{"formula": "hydroxylated monoclinic ZrO2(-111) surface (4.5 bridging OH/nm²)", "case": "surface Zr atom (bonded to 6 O, and to S of the adsorbate; 1.6 Å below the adsorbate-free surface's top heavy atom) beside intact adsorbed PhSH, θ = 0.75 nm⁻²", "xc": "r2SCAN+rVV10", "remark": "at best metastable, as a reacted form is lower", "shortest Zr–O bond length [Å]": 2.01, "largest bonded Zr–O distance [Å]": 2.32, "bond length between surface Zr and adsorbate S [Å]": 2.91}